Calculated properties

DFT (r2SCAN) predicts that CoTeS2 [R-3m] has a DOS near EF (about ±0.4 eV) of 0.413 states/eV per atom.

WC gives Co substituting for Ni (site 5 of 5) in MnFeNi6 [P4/mmm] (4.17% Co) a DOS near EF (about ±0.4 eV) of 0.894 states/eV per atom, a near-EF spin polarization of -14.72 %, a net μ_spin per cell of 38.82 μB and a largest local magnetic moment (spin contribution) of 3.045 μB.

LDA (VWN) gives Lu4PdAuCu2 [Pm, monoclinic] a DOS near EF (about ±0.4 eV) of 0.659 states/eV per atom.

DFT (PBEsol) gives TaTiRu4Rh2Al4 [I4mm, tetragonal] a DOS near EF (about ±0.4 eV) of 0.351 states/eV per atom and an enthalpy of mixing ΔH_mix from the P4mm end members TiRu2RhAl2 and TaRu2RhAl2 of -12.00 meV/atom.